Simulation summary

Hg₂SSe in P4/nmm, tetragonal; PBEsol; theoretical density 9.792 g cm⁻³; ⟨d_NN⟩ 2.714 angstrom; length of lattice vector a 3.946 angstrom; lattice parameter c 11.16 angstrom; avg. NN distance at the Hg site (6 neighbors) 2.790 angstrom
Ta2W2CN3 in Imm2, -1.2% uniaxial strain along [100]; r²SCAN; volume per atom 10.5 Å^3/atom
Pb₂SbTaO₆ in P4/mmm, tetragonal; SCAN; calculated E_gap 0.00 eV
Na₂BaMgPNO₈ in P3, trigonal, +1.2% uniaxial deformation along [112̄0]; PBE0@PBE; calculated E_gap 7.19 eV